Simulation summary

Formula & Method & Remark & Result \\
\hline
F on S's site in free-standing monolayer MoS2 (2H) under 4% biaxial tension & hybrid DFT (HSE06) & not checked against measurements & E_f (q = 0) relative to F2 gas and α-S -0.33 eV \\
cesium ad-atom on a single freestanding sheet of 2H-phase WSe2 & r2SCAN+rVV10 & depends on the cell's size; not checked against measurements & neutral-state formation energy with body-centred cubic cesium as the reference phase -0.82 eV \\